Relaxed structures from a DFT study of an N vacancy near the interface of Al2SiO5 on GaN(0001)

They can include metastable forms and reference structures, such as a clean host or a free molecule. Learned potentials proposed many of the starting structures, and made any amorphous part.

A periodic cell (Al30Ga75H4N74O76Si15, charge +3), relaxed in r2SCAN:
274
Lattice="11.4785 0 0 -0.4415 11.47 0 0.5053 -0.5656 23.5528" pbc="T T T"
N 3.586 0.916 0.039
N 0.456 1.661 0.045
N 10.288 7.828 0.035
N 7.233 8.595 0.005
N 1.006 10.127 0.019
N 2.677 3.965 0.061
N 7.998 5.563 0.084
Ga 3.606 7.515 0.067
N 9.389 10.865 0.056
Ga 8.476 0.728 0.487
Ga 5.38 1.485 0.515
Ga 5.86 9.831 0.516
Ga 10.67 3.008 0.61
Ga 7.533 3.726 0.564
Ga 1.389 5.282 0.576
Ga 9.848 5.984 0.58
Ga 0.583 8.33 0.619
Ga 2.823 10.548 0.55
Ga 2.229 2.182 0.673
Ga 4.438 4.474 0.7
Ga 6.7 6.871 0.701
Ga 8.938 9.077 0.689
Ga -0.324 11.374 0.701
N 4.798 6.394 0.927
N 8.512 0.667 2.468
N 5.423 1.373 2.489
N 7.616 3.712 2.526
N 1.467 5.262 2.546
N 9.881 6.013 2.544
N 5.894 9.843 2.502
N 2.771 10.588 2.53
N 2.287 2.167 2.599
N 10.708 2.952 2.563
N 4.517 4.319 2.646
N 6.882 6.795 2.64
N 0.597 8.322 2.56
N 8.972 9.095 2.607
N -0.316 11.348 2.618
Ga 5.14 6.09 3.016
Ga 6.789 0.184 3.18
Ga 3.648 0.952 3.203
Ga 0.533 1.67 3.25
Ga 8.937 2.444 3.178
Ga 5.887 3.128 3.216
Ga 2.751 3.939 3.249
Ga 11.139 4.705 3.213
Ga 8.133 5.47 3.218
Ga 10.243 7.8 3.225
Ga 7.212 8.577 3.246
Ga 9.386 10.881 3.228
Ga 4.209 9.686 3.31
Ga 1.018 10.105 3.255
Ga 1.555 6.932 3.361
N 4.946 6.289 4.995
N 6.743 0.155 5.129
N 3.648 0.908 5.15
N 8.949 2.439 5.125
N 11.166 4.741 5.148
N 4.096 9.346 5.149
N 0.554 1.673 5.187
N 5.866 3.198 5.15
N 2.744 3.962 5.176
N 8.08 5.493 5.154
N 1.876 7.043 5.189
N 10.293 7.809 5.161
N 7.184 8.586 5.171
N 1.008 10.103 5.184
N 9.388 10.867 5.165
Ga 4.529 4.492 5.745
Ga 6.726 6.777 5.739
Ga 11.585 -0.101 5.849
Ga 8.512 0.671 5.809
Ga 5.412 1.428 5.803
Ga 2.32 2.179 5.837
Ga 10.705 2.952 5.802
Ga 7.629 3.707 5.794
Ga 1.44 5.22 5.845
Ga 9.841 6.018 5.801
Ga 3.678 7.537 5.773
Ga 8.954 9.084 5.82
Ga 5.884 9.854 5.84
Ga 0.552 8.351 5.87
Ga 2.749 10.619 5.865
N 8.515 0.668 7.744
N 5.398 1.44 7.731
N 10.714 2.96 7.738
N 7.623 3.713 7.728
N 4.519 4.505 7.693
N 9.85 6.026 7.726
N 6.711 6.777 7.684
N 3.659 7.552 7.707
N 11.584 -0.114 7.799
N 2.321 2.182 7.785
N 1.446 5.263 7.758
N 0.583 8.345 7.793
N 8.951 9.072 7.755
N 5.838 9.851 7.761
N 2.763 10.598 7.798
Ga 8.062 5.519 8.311
Ga 6.737 0.184 8.365
Ga 3.66 0.909 8.43
Ga 0.536 1.68 8.414
Ga 8.954 2.455 8.393
Ga 5.838 3.237 8.358
Ga 2.773 3.987 8.395
Ga 11.158 4.739 8.38
Ga 4.959 6.268 8.394
Ga 1.908 7.046 8.404
Ga 10.289 7.805 8.395
Ga 7.172 8.552 8.37
Ga 9.364 10.848 8.442
Ga 4.08 9.308 8.452
Ga 1.003 10.128 8.505
N 8.082 5.538 10.231
N 6.729 0.208 10.275
N 8.961 2.474 10.342
N 5.827 3.254 10.296
N 11.172 4.736 10.314
N 4.948 6.253 10.34
N 1.911 7.044 10.328
N 10.325 7.798 10.322
N 7.157 8.549 10.299
N 3.659 0.907 10.381
N 0.516 1.676 10.367
N 2.749 3.991 10.351
N 4.074 9.289 10.405
N 9.324 10.836 10.407
N 0.998 10.159 10.502
Ga 5.427 1.455 10.935
Ga 2.302 2.19 10.888
Ga 7.609 3.782 10.857
Ga 9.838 6.023 10.867
Ga 6.726 6.762 10.896
Ga 5.862 9.865 10.903
Ga 8.459 0.694 10.972
Ga 10.709 2.988 10.994
Ga 4.513 4.5 11.021
Ga 1.438 5.285 10.957
Ga 0.6 8.311 10.97
Ga 8.92 9.002 11.021
Ga 11.496 -0.082 11.06
Ga 3.653 7.502 11.125
Ga 2.83 10.599 11.144
H 9.02 8.646 12.501
O 6.024 10.315 12.612
O 7.585 3.819 12.705
O 9.786 5.652 12.704
O 6.825 6.39 12.679
O 8.373 1.059 12.831
O 5.491 1.803 12.794
O 2.27 2.039 12.752
O 1.155 5.471 12.839
O 1.01 8.217 12.78
O 11.099 0.346 12.901
O 11.125 3.138 12.891
O 4.166 4.165 12.868
O 3.574 7.045 12.902
O 3.306 10.633 12.924
Al 7.151 2.243 13.409
Al 0.632 1.746 13.51
Al 11.134 4.817 13.495
Al 8.187 5.427 13.509
Al 3.905 2.246 13.554
Al 2.122 6.669 13.766
Al 9.527 0.163 13.893
O 8.154 10.078 14.042
Si 6.467 10.065 14.103
Si 0.58 8.852 14.214
Al 6.349 7.055 14.281
Si 4.266 4.788 14.397
Si 2.878 10.874 14.443
O 10.517 8.902 14.497
O 1.368 10.227 14.505
O 8.13 7.037 14.6
O 5.936 8.653 14.653
O 3.527 0.991 14.781
O 8.726 4.502 14.909
O 5.507 5.647 14.85
Al 8.855 8.619 14.856
O 2.856 5.405 15.035
O 7.225 2.348 15.085
O 4.182 3.26 15.059
O 1.171 7.55 15.091
O 6.497 -0.288 15.161
O 0.826 1.636 15.164
O 11.173 5.256 15.268
O 9.719 0.743 15.477
O 3.568 10.323 15.88
Si 9.742 4.789 16.052
Al 0.093 6.781 16.417
Al 3.801 2.199 16.498
O 8.621 9.127 16.468
Si 6.751 2.435 16.559
Al 5.199 11.049 16.645
Al 1.101 1.014 16.689
O 5.416 1.474 16.831
Al 2.502 4.798 16.783
Al 9.459 1.247 17.044
O 1.436 3.423 16.992
O 9.987 3.461 16.983
O 9.713 6.165 16.971
O 0.756 10.717 16.976
O 6.545 3.896 17.152
O 2.757 1.042 17.347
O 1.477 6.141 17.371
O 11.204 8.188 17.394
Al 2.652 10.691 17.43
O 3.857 3.823 17.547
O 3.959 6.953 17.468
O 7.803 1.669 17.608
O 6.758 6.932 17.62
O 6.549 10.145 17.782
Al 11.498 3.266 17.888
Si 8.153 9.68 17.853
O 11.214 1.421 17.975
Si 0.394 9.482 17.985
O 9.362 -0.307 18.218
Al 8.45 6.819 18.176
O 2.023 9.098 18.199
O 4.23 10.829 18.232
Si 5.327 7.08 18.3
Al 2.447 7.348 18.293
Al 5.387 4.072 18.413
O 8.444 8.473 18.909
Al 5.465 10.131 19.223
Al 10.708 0.124 19.291
O 8.717 5.403 19.304
O 5.295 5.663 19.265
O 5.043 8.343 19.346
O 11.203 10.173 19.257
Al 7.45 1.886 19.435
O 11.254 4.176 19.369
O 9.096 2.647 19.564
O 6.095 3.002 19.653
Si 9.643 4.203 19.765
O 2.28 6.923 19.933
O 7.162 0.197 20.03
O 10.614 0.925 20.923
Al 5.62 5.959 20.961
O 5.371 10.09 21.07
O 2.354 4.681 21.235
O 1.733 -0.359 21.295
O 1.361 2.556 21.278
O 9.427 7.254 21.286
O 6.383 7.467 21.305
O 2.932 9.039 21.323
O 8.045 9.85 21.348
O 7.554 2.186 21.383
O 4.527 2.383 21.436
O 9.999 3.939 21.393
Al 0.422 4.213 21.438
O 0.417 6.076 21.406
Si 2.319 6.307 21.401
Al 4.621 8.49 21.381
O 0.26 8.644 21.426
Al 9.36 2.213 21.533
Si 6.787 10.832 21.485
Si 6.066 2.96 21.59
O 4.089 6.637 21.621
Al 7.967 8.122 21.633
Al 0.78 0.983 21.744
Al 3.016 3.145 21.762
O 6.159 4.577 21.756
Si 10.91 7.321 21.836
Si 1.531 9.606 21.786
H 4.065 0.39 22.57
H 8.499 5.025 22.618
H 9.897 10.236 22.588
N 7.19 -0.327 23.257
N 2.263 6.506 23.306
N 9.43 1.945 23.424
N 4.641 8.754 23.434
N 6.245 2.711 23.484
N 11.672 4.175 23.453

A periodic cell (Al30Ga75H4N74O76Si15, charge +3), relaxed in r2SCAN:
274
Lattice="11.4785 0 0 -0.4415 11.47 0 0.5053 -0.5656 23.5528" pbc="T T T"
N 3.574 0.901 0.048
N 0.461 1.657 0.043
Ga 3.605 7.508 0.026
N 10.285 7.84 0.033
N 2.682 3.965 0.055
N 8.061 5.551 0.072
N 0.976 10.138 0.07
N 9.363 10.869 0.061
Ga 8.444 0.724 0.49
Ga 5.37 1.479 0.501
Ga 7.564 3.726 0.536
Ga 4.493 4.488 0.544
Ga 10.675 3.004 0.602
Ga 1.39 5.278 0.573
Ga 9.873 5.993 0.567
Ga 6.69 6.829 0.586
Ga 0.576 8.334 0.638
Ga 5.862 9.821 0.605
Ga 2.227 2.194 0.675
Ga 8.916 9.076 0.676
N 4.047 9.187 0.68
Ga 2.749 10.581 0.69
Ga -0.361 11.388 0.718
N 8.494 0.723 2.47
N 5.392 1.451 2.487
N 7.601 3.759 2.509
N 4.504 4.501 2.531
N 1.444 5.319 2.542
N 9.852 6.058 2.538
N 2.278 2.245 2.603
N 10.697 2.995 2.559
N 6.745 6.841 2.556
N 0.577 8.369 2.576
N 8.95 9.117 2.601
N 5.962 9.954 2.567
N 2.692 10.733 2.633
N -0.355 11.397 2.634
Ga 4.166 9.647 3.101
Ga 6.771 0.262 3.208
Ga 3.626 1.023 3.245
Ga 8.927 2.489 3.175
Ga 5.86 3.199 3.171
Ga 2.745 4.016 3.217
Ga 11.117 4.746 3.212
Ga 8.103 5.521 3.177
Ga 10.23 7.843 3.23
Ga 7.188 8.62 3.241
Ga 9.348 10.918 3.228
Ga 0.523 1.718 3.254
Ga 5.223 6.049 3.291
Ga 0.976 10.162 3.29
Ga 1.536 6.983 3.37
N 4.079 9.354 5.041
N 6.727 0.211 5.148
N 8.931 2.482 5.124
N 5.837 3.253 5.118
N 11.155 4.777 5.146
N 8.058 5.542 5.125
N 4.959 6.298 5.13
N 3.638 0.963 5.18
N 0.54 1.713 5.192
N 2.745 4.006 5.157
N 1.867 7.073 5.196
N 10.278 7.843 5.165
N 7.174 8.603 5.168
N 0.98 10.136 5.21
N 9.365 10.904 5.167
Ga 8.495 0.71 5.818
Ga 5.4 1.477 5.812
Ga 2.303 2.221 5.845
Ga 10.689 2.989 5.807
Ga 7.609 3.75 5.782
Ga 4.503 4.495 5.816
Ga 1.432 5.252 5.846
Ga 9.828 6.051 5.795
Ga 6.749 6.823 5.808
Ga 3.657 7.6 5.781
Ga 8.94 9.122 5.823
Ga 5.845 9.884 5.787
Ga 2.755 10.639 5.818
Ga 11.565 -0.063 5.858
Ga 0.536 8.382 5.881
N 5.388 1.479 7.739
N 10.699 2.992 7.743
N 7.606 3.746 7.721
N 4.505 4.524 7.738
N 9.836 6.051 7.723
N 6.709 6.804 7.726
N 3.65 7.578 7.711
N 5.824 9.877 7.726
N 11.57 -0.082 7.806
N 8.504 0.699 7.752
N 2.305 2.218 7.793
N 1.439 5.286 7.761
N 0.57 8.367 7.801
N 8.939 9.104 7.757
N 2.757 10.622 7.77
Ga 8.059 5.54 8.334
Ga 6.721 0.207 8.357
Ga 3.646 0.933 8.422
Ga 0.522 1.71 8.421
Ga 8.94 2.485 8.397
Ga 5.832 3.261 8.389
Ga 2.755 4.012 8.428
Ga 11.149 4.77 8.388
Ga 4.946 6.296 8.417
Ga 1.899 7.071 8.411
Ga 10.273 7.831 8.399
Ga 7.159 8.593 8.373
Ga 4.073 9.339 8.438
Ga 0.998 10.155 8.494
Ga 9.354 10.879 8.451
N 8.078 5.555 10.248
N 6.714 0.23 10.273
N 8.95 2.496 10.348
N 5.819 3.276 10.322
N 11.168 4.763 10.324
N 1.904 7.063 10.332
N 10.31 7.82 10.325
N 7.148 8.573 10.298
N 3.643 0.923 10.379
N 0.505 1.7 10.372
N 2.744 4.013 10.378
N 4.94 6.272 10.361
N 4.07 9.306 10.382
N 9.314 10.861 10.416
N 0.986 10.179 10.495
Ga 5.408 1.472 10.946
Ga 2.291 2.209 10.901
Ga 7.602 3.802 10.876
Ga 9.832 6.047 10.885
Ga 6.721 6.786 10.906
Ga 5.848 9.885 10.897
Ga 8.442 0.715 10.978
Ga 10.7 3.012 11
Ga 1.434 5.309 10.979
Ga 0.589 8.331 10.966
Ga 8.907 9.026 11.026
Ga 11.49 -0.059 11.067
Ga 4.506 4.519 11.061
Ga 3.645 7.531 11.132
Ga 2.821 10.606 11.126
H 9.004 8.667 12.506
O 6.054 10.306 12.605
O 7.575 3.828 12.72
O 9.789 5.67 12.721
O 6.834 6.405 12.687
O 8.358 1.073 12.843
O 5.465 1.811 12.805
O 2.249 2.073 12.759
O 0.981 8.197 12.772
O 11.097 0.368 12.914
O 11.112 3.158 12.894
O 4.168 4.166 12.917
O 1.181 5.468 12.87
O 3.579 7.078 12.906
O 3.326 10.505 12.89
Al 7.123 2.251 13.419
Al 0.624 1.776 13.524
Al 11.142 4.832 13.503
Al 8.188 5.426 13.53
Al 3.879 2.245 13.602
Al 2.154 6.667 13.798
Al 9.519 0.177 13.899
Si 6.469 10.071 14.104
O 8.156 10.088 14.067
Si 0.568 8.839 14.201
Al 6.349 7.053 14.291
Si 4.283 4.775 14.447
Si 2.879 10.827 14.389
O 10.509 8.879 14.505
O 1.347 10.228 14.453
O 8.127 7.028 14.627
O 3.482 0.926 14.701
O 5.948 8.658 14.666
O 8.754 4.472 14.907
O 5.555 5.614 14.866
Al 8.849 8.617 14.872
O 6.477 -0.259 15.131
O 7.155 2.397 15.091
O 4.115 3.258 15.133
O 2.931 5.49 15.094
O 1.175 7.558 15.101
O 0.796 1.734 15.194
O 11.19 5.254 15.278
O 9.748 0.754 15.479
O 3.562 10.286 15.844
Si 9.765 4.768 16.05
Al 0.087 6.772 16.423
O 8.669 9.138 16.483
Al 5.61 -0.387 16.608
Al 1.07 0.872 16.599
Si 6.702 2.438 16.575
Al 3.692 2.338 16.689
O 5.346 1.504 16.84
O 10.085 3.408 16.943
Al 2.72 4.983 16.924
O 0.748 10.613 16.897
Al 9.51 1.39 17.006
O 1.682 3.516 17.002
O 9.702 6.135 16.969
O 6.602 3.884 17.236
O 2.702 0.993 17.319
O 1.443 6.16 17.411
O 11.185 8.147 17.446
Al 2.657 10.659 17.385
O 7.801 1.614 17.543
O 3.889 6.617 17.625
O 3.974 3.847 17.717
O 6.713 6.79 17.696
O 6.546 10.123 17.726
Al 11.679 3.262 17.799
O 11.287 1.406 17.92
Si 8.156 9.686 17.853
Si 0.4 9.446 17.983
Al 8.435 6.76 18.201
O 2.043 9.078 18.182
O 4.22 10.814 18.204
O 9.357 -0.3 18.262
Al 2.397 7.333 18.349
Si 5.308 6.865 18.429
Al 5.514 4.033 18.573
O 8.385 8.443 18.895
O 4.944 8.296 19.223
Al 5.49 10.144 19.175
O 11.264 10.197 19.244
Al 10.749 0.137 19.255
O 11.309 4.091 19.315
O 8.799 5.336 19.277
Al 7.524 1.701 19.371
O 9.13 2.551 19.511
O 5.346 5.576 19.514
O 6.178 2.786 19.641
Si 9.694 4.107 19.708
O 7.036 0.049 19.954
O 2.194 7.042 20.003
O 10.683 0.888 20.912
Al 4.597 8.322 21.017
O 5.363 9.94 21.076
O 2.328 4.698 21.21
O 1.827 -0.381 21.317
O 1.409 2.537 21.273
O 10.04 3.848 21.342
O 9.426 7.308 21.277
O 6.339 7.454 21.27
O 8.042 9.865 21.343
O 7.63 1.888 21.353
O 4.598 2.58 21.423
Al 0.43 4.187 21.424
Al 5.699 5.809 21.407
O 0.381 6.06 21.41
Si 2.278 6.318 21.424
O 0.318 8.635 21.445
Al 9.411 2.127 21.519
Si 6.229 2.881 21.493
O 6.718 4.424 21.478
O 3.035 9.017 21.538
Si 6.734 10.778 21.483
O 4.036 6.658 21.555
Al 7.932 8.133 21.607
Al 0.842 0.957 21.735
Al 3.033 3.182 21.751
Si 10.908 7.335 21.832
Si 1.583 9.592 21.852
H 4.021 0.314 22.58
H 8.539 4.981 22.603
H 9.872 10.25 22.593
N 7.136 -0.386 23.265
N 2.25 6.498 23.312
N 9.446 1.924 23.42
N 6.306 2.67 23.418
N 11.681 4.166 23.444
N 5.485 5.676 23.507
N 7.714 8.03 23.54

A periodic cell (Al30Ga75H4N74O76Si15, charge +3), relaxed in HSE06:
274
Lattice="11.4785 0 0 -0.4415 11.47 0 0.5053 -0.5656 23.5528" pbc="T T T"
N 7.236 8.569 0.03
N 1.063 10.147 0.03
N 3.626 0.949 0.061
N 0.5 1.678 0.071
N 2.732 3.984 0.117
N 8.051 5.569 0.093
Ga 3.677 7.577 0.091
N 10.342 7.839 0.061
N 9.429 10.865 0.058
Ga 8.518 0.73 0.473
Ga 5.431 1.492 0.508
Ga 7.595 3.733 0.543
Ga 5.945 9.835 0.501
Ga 10.7 3.003 0.634
Ga 1.454 5.304 0.634
Ga 9.881 6.007 0.616
Ga 0.623 8.359 0.648
Ga 8.923 9.067 0.645
Ga 2.869 10.591 0.576
Ga 2.268 2.202 0.706
Ga 4.491 4.509 0.728
Ga 6.747 6.89 0.727
Ga -0.295 11.382 0.702
N 4.819 6.436 0.992
N 8.539 0.671 2.465
N 5.454 1.378 2.493
N 7.654 3.709 2.528
N 5.915 9.85 2.518
N 2.8 10.594 2.55
N 2.314 2.174 2.629
N 10.732 2.95 2.584
N 1.496 5.267 2.591
N 9.913 6.016 2.573
N 0.624 8.33 2.585
N 8.998 9.099 2.598
N -0.288 11.352 2.625
N 4.554 4.326 2.672
N 6.918 6.781 2.677
Ga 5.176 6.096 3.038
Ga 6.816 0.183 3.177
Ga 3.682 0.96 3.214
Ga 8.959 2.439 3.187
Ga 5.924 3.13 3.219
Ga 11.163 4.702 3.233
Ga 8.163 5.461 3.235
Ga 10.256 7.813 3.231
Ga 7.239 8.579 3.235
Ga 9.406 10.875 3.219
Ga 0.557 1.67 3.262
Ga 2.788 3.944 3.271
Ga 4.244 9.704 3.33
Ga 1.042 10.113 3.268
Ga 1.56 6.937 3.392
N 4.958 6.285 5.015
N 6.756 0.15 5.134
N 8.962 2.432 5.139
N 3.665 0.902 5.165
N 0.567 1.671 5.2
N 5.882 3.19 5.163
N 2.761 3.958 5.199
N 11.178 4.734 5.171
N 8.094 5.483 5.177
N 1.883 7.039 5.215
N 10.301 7.805 5.173
N 7.197 8.58 5.174
N 4.108 9.34 5.163
N 1.019 10.099 5.198
N 9.397 10.864 5.167
Ga 6.739 6.775 5.746
Ga 11.591 -0.105 5.846
Ga 8.519 0.663 5.813
Ga 5.431 1.419 5.814
Ga 2.333 2.172 5.843
Ga 10.714 2.944 5.815
Ga 7.642 3.698 5.807
Ga 4.546 4.486 5.757
Ga 9.85 6.014 5.812
Ga 3.688 7.53 5.783
Ga 8.96 9.081 5.821
Ga 5.902 9.848 5.842
Ga 1.452 5.212 5.861
Ga 0.555 8.345 5.88
Ga 2.761 10.613 5.87
N 5.403 1.421 7.75
N 7.622 3.698 7.746
N 4.519 4.489 7.711
N 9.844 6.015 7.742
N 6.708 6.768 7.701
N 3.656 7.534 7.717
N 11.58 -0.121 7.797
N 8.505 0.659 7.754
N 2.321 2.168 7.796
N 10.711 2.946 7.758
N 1.446 5.248 7.776
N 0.568 8.328 7.803
N 8.945 9.066 7.762
N 5.847 9.84 7.767
N 2.759 10.582 7.807
Ga 8.055 5.505 8.32
Ga 6.737 0.163 8.393
Ga 3.66 0.895 8.428
Ga 0.538 1.665 8.418
Ga 8.949 2.438 8.405
Ga 5.836 3.22 8.366
Ga 2.771 3.969 8.405
Ga 11.155 4.73 8.385
Ga 4.956 6.252 8.405
Ga 1.901 7.037 8.407
Ga 10.271 7.796 8.405
Ga 7.172 8.541 8.386
Ga 4.092 9.291 8.435
Ga 9.359 10.845 8.434
Ga 0.986 10.11 8.489
N 8.061 5.511 10.245
N 6.719 0.179 10.321
N 5.811 3.231 10.309
N 11.159 4.726 10.322
N 1.884 7.037 10.334
N 10.28 7.785 10.34
N 7.149 8.53 10.325
N 3.648 0.88 10.385
N 0.511 1.654 10.381
N 8.947 2.452 10.364
N 2.731 3.961 10.367
N 4.928 6.229 10.36
N 4.082 9.263 10.375
N 9.309 10.843 10.389
N 0.956 10.13 10.482
Ga 5.412 1.438 10.945
Ga 2.295 2.158 10.908
Ga 7.592 3.756 10.867
Ga 9.814 6.003 10.871
Ga 6.71 6.74 10.905
Ga 5.848 9.838 10.948
Ga 8.453 0.678 11.003
Ga 10.702 2.972 10.979
Ga 4.493 4.47 11.031
Ga 1.429 5.271 10.956
Ga 0.558 8.289 10.967
Ga 8.905 9.018 11.03
Ga 2.794 10.549 11.046
Ga 11.47 -0.1 11.061
Ga 3.631 7.496 11.116
H 9.042 8.916 12.556
O 7.559 3.771 12.717
O 9.765 5.631 12.712
O 6.812 6.358 12.693
O 6.031 10.171 12.692
O 5.469 1.778 12.81
O 2.258 1.914 12.777
O 1.156 5.448 12.838
O 0.803 8.135 12.807
O 3.146 10.311 12.825
O 11.027 0.321 12.92
O 8.333 0.985 12.893
O 11.128 3.117 12.872
O 4.112 4.096 12.876
O 3.5 7.08 12.892
Al 7.123 2.209 13.44
Al 0.587 1.711 13.494
Al 11.133 4.794 13.467
Al 8.166 5.384 13.514
Al 3.874 2.155 13.602
Al 2.063 6.693 13.768
Al 9.474 0.092 13.97
Si 0.393 8.798 14.226
Si 6.367 9.976 14.22
Al 6.279 6.957 14.298
O 8.056 10.031 14.332
Si 2.679 10.678 14.282
Si 4.161 4.719 14.391
O 1.093 10.263 14.354
O 3.72 0.698 14.657
O 8.048 6.947 14.668
O 10.369 8.793 14.673
O 5.454 5.516 14.826
O 5.885 8.544 14.756
O 8.74 4.411 14.865
O 2.852 5.5 15.041
O 7.13 2.27 15.129
O 3.908 3.21 15.089
O 1.094 7.57 15.123
Al 8.713 8.518 15.078
O 6.313 -0.359 15.22
O 0.851 1.668 15.152
O 11.21 5.182 15.241
O 9.806 0.664 15.551
O 3.243 10.087 15.729
Si 9.781 4.695 15.979
Al 4.945 0.011 16.143
Al 0.912 0.725 16.528
Al 11.524 6.748 16.458
Si 6.637 2.436 16.599
O 5.158 1.694 16.807
Al 3.395 2.501 16.756
O 10.089 3.314 16.818
O 8.578 8.727 16.81
O 1.747 3.489 16.927
Al 2.709 5.088 16.862
O 9.725 6.08 16.876
O 0.618 10.489 16.914
Al 9.427 1.343 17.052
O 2.609 0.907 17.16
O 6.583 3.917 17.182
Al 2.494 10.533 17.325
O 1.439 6.187 17.419
O 3.864 6.69 17.471
O 7.725 1.661 17.63
O 6.726 6.918 17.63
O 11.109 8.057 17.581
Al 11.685 3.216 17.667
O 3.915 3.978 17.695
O 11.294 1.384 17.9
O 4.148 10.811 17.902
Al 8.485 6.836 18.049
Si 0.31 9.375 18.079
Si 8.205 9.626 18.095
O 9.464 -0.366 18.224
O 1.959 9.045 18.244
O 6.712 10.113 18.175
Si 5.276 6.995 18.262
Al 2.429 7.33 18.391
Al 5.47 4.107 18.478
O 11.342 4.218 19.035
Al 5.239 9.996 18.974
O 8.84 5.421 19.217
O 4.801 8.288 19.161
O 8.467 8.348 19.172
Al 10.766 0.181 19.297
O 5.331 5.684 19.316
O 11.217 10.185 19.314
O 9.229 2.683 19.433
Al 7.556 2.074 19.474
Si 9.829 4.232 19.62
O 6.103 3.029 19.691
O 2.298 6.958 20.023
O 7.671 0.615 20.458
O 5.516 10.2 20.812
O 10.717 1.005 20.897
Al 5.615 6.088 20.991
Al 8.114 8.172 21.003
O 6.428 7.604 21.143
O 10.249 3.932 21.239
O 1.731 -0.333 21.314
O 1.475 2.603 21.34
O 2.474 4.722 21.32
O 9.532 7.221 21.3
O 3.029 9.221 21.288
O 8.157 9.87 21.334
O 7.733 2.841 21.402
O 0.375 8.615 21.446
Al 4.693 8.651 21.44
Al 9.423 2.269 21.481
O 4.621 2.386 21.491
O 0.513 6.064 21.48
Si 2.374 6.339 21.486
Si 6.923 10.875 21.458
Al 0.547 4.222 21.609
Si 6.117 3.093 21.661
O 4.124 6.796 21.657
Al 0.836 1.038 21.767
Al 3.133 3.179 21.821
Si 1.592 9.649 21.802
O 5.911 4.694 21.875
Si 10.992 7.314 21.874
H 4.099 0.431 22.595
H 8.552 5.05 22.629
H 9.921 10.238 22.593
N 7.232 -0.339 23.243
N 9.482 1.948 23.394
N 2.331 6.537 23.365
N 4.7 8.83 23.418
N 6.299 2.73 23.51
N 11.724 4.188 23.53
